crystal  symmetry  system  method  remark  result
strontium nickelate (SrNiO3)  P63mc  (10-10) facet, 4.6 Å thick  LDA+U  doubtful: it includes the strain energy of another functional's geometry  surface energy 0.94 J/m2
Ag1 Br4 H2 Rb1  I222  -  PBEsol  -  bulk modulus 12 GPa